Calculated properties

MoSi₂ (I4/mmm), substitutional Mo on the Si sublattice paired with a single Si vacancy
functional: r²SCAN
remark: not checked against measurements; a lower path may exist; uses lower magnetic states in which it wasn't relaxed
migration volume (along c): 3.8 Å³
Vineyard attempt frequency (along c): 52 THz
magnitude of the saddle's imaginary frequency (along c): 2.9 THz